Computed values

Calculations on vanadium mononitride (I4_1md) with r2SCAN meta-GGA yield a phonon free energy at 50 K of 88 meV per atom, a phonon free energy at 100 K of 88 meV per atom, a phonon free energy at 200 K of 85 meV per atom, a phonon free energy at 298 K of 77 meV per atom, a phonon free energy at 600 K of 21 meV per atom and a phonon free energy at 1000 K of -106 meV per atom. With r2SCAN meta-GGA, we obtain for DyZnPO (R-3m) a phonon free energy at 50 K of 44 meV per atom, a phonon free energy at 100 K of 42 meV per atom, a phonon free energy at 200 K of 27 meV per atom, a phonon free energy at 298 K of 4 meV per atom, a phonon free energy at 600 K of -110 meV per atom and a phonon free energy at 1000 K of -318 meV per atom.